Computed values

crystal & case & functional & remark & result \\
\hline
Zn-Ti co-doped wurtzite AlN with 16.7% Zn and 16.7% Ti on the cation sites & (0001) film at 0% biaxial strain, one quasi-random Al32Zn8Ti8N48 cell, single domain & r2SCAN+rVV10 & not checked against measurements & elastic stiffness constant C$_{11}$ 341 GPa; elastic stiffness constant C$_{12}$ 144 GPa; elastic stiffness constant C$_{13}$ 122 GPa; elastic stiffness constant C$_{33}$ 297 GPa; elastic stiffness constant C$_{44}$ 97 GPa \\
La/F co-substituted polar orthorhombic Hf$_{0.5}$Zr$_{0.5}$O$_2$, La at 6.25% of the cation sublattice and F at 3.12% of the anion sublattice & stress-free, one quasi-random Hf15Zr15La2O62F2 cell, single domain, axis 1 the long one and 3 along the polarization as counted from fluorite & HSE06 & not checked against measurements & elastic stiffness constant C$_{11}$ 314 GPa; elastic stiffness constant C$_{22}$ 387 GPa; elastic stiffness constant C$_{33}$ 385 GPa; elastic stiffness constant C$_{23}$ 132 GPa; elastic stiffness constant C$_{13}$ 95 GPa; elastic stiffness constant C$_{12}$ 127 GPa \\
arsenic-substituted Al$_{0.75}$Sc$_{0.25}$N in the wurtzite structure at an anion-site concentration of 4.17% & stress-free, one quasi-random Al36Sc12N46As2 cell, single domain & r2SCAN+rVV10 & not checked against measurements & elastic stiffness constant C$_{11}$ 316 GPa; elastic stiffness constant C$_{12}$ 144 GPa; elastic stiffness constant C$_{13}$ 117 GPa; elastic stiffness constant C$_{33}$ 266 GPa; elastic stiffness constant C$_{44}$ 97 GPa \\
anion-doped polar o-HfO$_2$ with 9.38% of the anion sites occupied by N and 4.69% of the O sites vacant as charge compensation & stress-free, Hf32O55N6 cell, single domain, axis 1 the long one and 3 along the polarization as counted from fluorite & LDA & not checked against measurements & elastic stiffness constant C$_{11}$ 401 GPa; elastic stiffness constant C$_{22}$ 418 GPa; elastic stiffness constant C$_{33}$ 444 GPa; elastic stiffness constant C$_{23}$ 154 GPa; elastic stiffness constant C$_{13}$ 133 GPa; elastic stiffness constant C$_{12}$ 163 GPa \\
polar o-HfO$_2$ with 12.5% of the cations replaced by Y and 3.12% of the O sites left vacant as compensation & stress-free, one quasi-random Hf28Y4O62 cell, single domain, axis 1 the long one and 3 along the polarization as counted from fluorite & LDA & not checked against measurements & elastic stiffness constant C$_{11}$ 359 GPa; elastic stiffness constant C$_{22}$ 395 GPa; elastic stiffness constant C$_{33}$ 398 GPa; elastic stiffness constant C$_{23}$ 141 GPa; elastic stiffness constant C$_{13}$ 131 GPa; elastic stiffness constant C$_{12}$ 160 GPa \\
polar orthorhombic (Pca21) ZrO2 with Y on 12.5% of the cation sites and compensating vacancies on 3.12% of the O sites & (001) film at +2% biaxial strain, one quasi-random Zr28Y4O62 cell, single domain, axis 1 the long one and 3 along the polarization as counted from fluorite & PBEsol & not checked against measurements; a more distorted form of the stress-free polar phase is lower & elastic stiffness constant C$_{11}$ 262 GPa; elastic stiffness constant C$_{22}$ 319 GPa; elastic stiffness constant C$_{33}$ 324 GPa; elastic stiffness constant C$_{23}$ 109 GPa; elastic stiffness constant C$_{13}$ 88 GPa; elastic stiffness constant C$_{12}$ 87 GPa \\
HfO$_2$:Zr in the polar orthorhombic phase at 25% cation substitution, the dopants filling adjacent (100) cation planes in turn & stress-free, Hf24Zr8O64 cell, single domain, axis 1 the long one and 3 along the polarization as counted from fluorite & r2SCAN & not checked against measurements & elastic stiffness constant C$_{11}$ 383 GPa; elastic stiffness constant C$_{22}$ 410 GPa; elastic stiffness constant C$_{33}$ 403 GPa; elastic stiffness constant C$_{23}$ 132 GPa; elastic stiffness constant C$_{13}$ 110 GPa; elastic stiffness constant C$_{12}$ 146 GPa \\
wurtzite-structure ZnO with an overall cation-site Mg fraction of 50% and the dopants placed only in every other basal plane & stress-free, Zn24Mg24O48 cell, single domain & HSE06 & not checked against measurements & elastic stiffness constant C$_{11}$ 210 GPa; elastic stiffness constant C$_{12}$ 112 GPa; elastic stiffness constant C$_{13}$ 98 GPa; elastic stiffness constant C$_{33}$ 184 GPa; elastic stiffness constant C$_{44}$ 50 GPa \\
w-Al$_{0.83}$Sc$_{0.17}$N:Y with Y at 8.33% of cation sites & stress-free, one quasi-random Al36Sc8Y4N48 cell, single domain & r2SCAN+rVV10 & not checked against measurements & elastic stiffness constant C$_{11}$ 310 GPa; elastic stiffness constant C$_{12}$ 150 GPa; elastic stiffness constant C$_{13}$ 126 GPa; elastic stiffness constant C$_{33}$ 250 GPa; elastic stiffness constant C$_{44}$ 99 GPa \\
Li-Hf co-doped wurtzite AlN with 8.33% Li and 16.7% Hf on the cation sites & stress-free, one quasi-random Al36Hf8Li4N48 cell, single domain & r2SCAN+rVV10 & not checked against measurements & elastic stiffness constant C$_{11}$ 313 GPa; elastic stiffness constant C$_{12}$ 130 GPa; elastic stiffness constant C$_{13}$ 120 GPa; elastic stiffness constant C$_{33}$ 234 GPa; elastic stiffness constant C$_{44}$ 97 GPa \\
polar o-ZrO$_2$ with 6.25% of the cations replaced by Al and 1.56% of the O sites left vacant as compensation & stress-free, one quasi-random Zr30Al2O63 cell, single domain, axis 1 the long one and 3 along the polarization as counted from fluorite & HSE06 & not checked against measurements & elastic stiffness constant C$_{11}$ 293 GPa; elastic stiffness constant C$_{22}$ 392 GPa; elastic stiffness constant C$_{33}$ 401 GPa; elastic stiffness constant C$_{23}$ 134 GPa; elastic stiffness constant C$_{13}$ 88 GPa; elastic stiffness constant C$_{12}$ 117 GPa \\
Nb/N co-substituted polar orthorhombic ZrO$_2$, Nb at 12.5% of the cation sublattice and N at 6.25% of the anion sublattice & stress-free, one quasi-random Zr28Nb4O60N4 cell, single domain, axis 1 the long one and 3 along the polarization as counted from fluorite & HSE06 & not checked against measurements & elastic stiffness constant C$_{11}$ 338 GPa; elastic stiffness constant C$_{22}$ 404 GPa; elastic stiffness constant C$_{33}$ 404 GPa; elastic stiffness constant C$_{23}$ 132 GPa; elastic stiffness constant C$_{13}$ 94 GPa; elastic stiffness constant C$_{12}$ 122 GPa \\
Mg-Ge co-doped wurtzite GaN with 4.17% Mg and 4.17% Ge on the cation sites & stress-free, one quasi-random Ga44Mg2Ge2N48 cell, single domain & r2SCAN & not checked against measurements & elastic stiffness constant C$_{11}$ 354 GPa; elastic stiffness constant C$_{12}$ 130 GPa; elastic stiffness constant C$_{13}$ 94 GPa; elastic stiffness constant C$_{33}$ 387 GPa; elastic stiffness constant C$_{44}$ 96 GPa \\
w-AlN:Lu with Lu at 16.7% of cation sites & (0001) film at +2% biaxial strain, one quasi-random Al40Lu8N48 cell, single domain & r2SCAN+rVV10 & not checked against measurements & elastic stiffness constant C$_{11}$ 310 GPa; elastic stiffness constant C$_{12}$ 122 GPa; elastic stiffness constant C$_{13}$ 117 GPa; elastic stiffness constant C$_{33}$ 249 GPa; elastic stiffness constant C$_{44}$ 114 GPa \\
Mg-Zr co-doped wurtzite AlN with 16.7% Mg and 16.7% Zr on the cation sites & (0001) film at -2% biaxial strain, one quasi-random Al32Mg8Zr8N48 cell, single domain & r2SCAN+rVV10 & not checked against measurements & elastic stiffness constant C$_{11}$ 324 GPa; elastic stiffness constant C$_{12}$ 155 GPa; elastic stiffness constant C$_{13}$ 124 GPa; elastic stiffness constant C$_{33}$ 284 GPa; elastic stiffness constant C$_{44}$ 84 GPa \\
w-BeO:Mg with Mg at 25% of cation sites & stress-free, one quasi-random Be36Mg12O48 cell, single domain & LDA & not checked against measurements & elastic stiffness constant C$_{11}$ 335 GPa; elastic stiffness constant C$_{12}$ 135 GPa; elastic stiffness constant C$_{13}$ 123 GPa; elastic stiffness constant C$_{33}$ 317 GPa; elastic stiffness constant C$_{44}$ 104 GPa \\
wurtzite GaN with Sr on 16.7% of the cation sites and Ge on 16.7% of the cation sites & stress-free, one quasi-random Ga32Sr8Ge8N48 cell, single domain & r2SCAN+rVV10 & not checked against measurements; linear only in small strains & elastic stiffness constant C$_{11}$ 251 GPa; elastic stiffness constant C$_{12}$ 112 GPa; elastic stiffness constant C$_{13}$ 79 GPa; elastic stiffness constant C$_{33}$ 214 GPa; elastic stiffness constant C$_{44}$ 66 GPa \\
wz-AlN with Si and compensating vacancies on 6.25% and 2.08% of the cation lattice sites, respectively & (0001) film at -1% biaxial strain, one quasi-random Al44Si3N48 cell, single domain & LDA & not checked against measurements & elastic stiffness constant C$_{11}$ 402 GPa; elastic stiffness constant C$_{12}$ 153 GPa; elastic stiffness constant C$_{13}$ 110 GPa; elastic stiffness constant C$_{33}$ 388 GPa; elastic stiffness constant C$_{44}$ 108 GPa \\
anion-doped polar o-Hf$_{0.5}$Zr$_{0.5}$O$_2$ with 3.12% of the anion sites occupied by N and 1.56% of the O sites vacant as charge compensation & (001) film at +2% biaxial strain, one quasi-random Hf16Zr16O61N2 cell, single domain, axis 1 the long one and 3 along the polarization as counted from fluorite & PBEsol & not checked against measurements & elastic stiffness constant C$_{11}$ 277 GPa; elastic stiffness constant C$_{22}$ 356 GPa; elastic stiffness constant C$_{33}$ 352 GPa; elastic stiffness constant C$_{23}$ 112 GPa; elastic stiffness constant C$_{13}$ 84 GPa; elastic stiffness constant C$_{12}$ 89 GPa \\
anion-doped polar o-HfO$_2$ with 3.12% of the anion sites occupied by N and 1.56% of the O sites vacant as charge compensation & (111) film at +2% biaxial strain, Hf32O61N2 cell, single domain, axis 1 the long one and 3 along the polarization as counted from fluorite & r2SCAN & not checked against measurements & elastic stiffness constant C$_{11}$ 288 GPa; elastic stiffness constant C$_{22}$ 384 GPa; elastic stiffness constant C$_{33}$ 392 GPa; elastic stiffness constant C$_{23}$ 115 GPa; elastic stiffness constant C$_{13}$ 71 GPa; elastic stiffness constant C$_{12}$ 99 GPa \\
wz-Al$_{0.75}$Sc$_{0.25}$N with Hf and compensating vacancies on 6.25% and 2.08% of the cation lattice sites, respectively & stress-free, one quasi-random Al32Sc12Hf3N48 cell, single domain & LDA & not checked against measurements & elastic stiffness constant C$_{11}$ 302 GPa; elastic stiffness constant C$_{12}$ 161 GPa; elastic stiffness constant C$_{13}$ 135 GPa; elastic stiffness constant C$_{33}$ 200 GPa; elastic stiffness constant C$_{44}$ 106 GPa \\
polar o-Hf$_{0.5}$Zr$_{0.5}$O$_2$ with 3.12% of the cations replaced by Mg and 1.56% of the O sites left vacant as compensation & (001) film at +1% biaxial strain, one quasi-random Zr16Hf15MgO63 cell, single domain, axis 1 the long one and 3 along the polarization as counted from fluorite & r2SCAN & not checked against measurements & elastic stiffness constant C$_{11}$ 293 GPa; elastic stiffness constant C$_{22}$ 375 GPa; elastic stiffness constant C$_{33}$ 373 GPa; elastic stiffness constant C$_{23}$ 116 GPa; elastic stiffness constant C$_{13}$ 83 GPa; elastic stiffness constant C$_{12}$ 100 GPa \\
Mg-Si co-doped wurtzite Al$_{0.75}$Sc$_{0.25}$N with 8.33% Mg and 8.33% Si on the cation sites & stress-free, one quasi-random Al28Sc12Si4Mg4N48 cell, single domain & HSE06 & not checked against measurements & elastic stiffness constant C$_{11}$ 320 GPa; elastic stiffness constant C$_{12}$ 144 GPa; elastic stiffness constant C$_{13}$ 125 GPa; elastic stiffness constant C$_{33}$ 237 GPa; elastic stiffness constant C$_{44}$ 105 GPa \\
Zn-Ta co-doped wurtzite AlN with 16.7% Zn and 8.33% Ta on the cation sites & stress-free, one quasi-random Al36Zn8Ta4N48 cell, single domain & LDA & not checked against measurements & elastic stiffness constant C$_{11}$ 343 GPa; elastic stiffness constant C$_{12}$ 143 GPa; elastic stiffness constant C$_{13}$ 119 GPa; elastic stiffness constant C$_{33}$ 314 GPa; elastic stiffness constant C$_{44}$ 94 GPa \\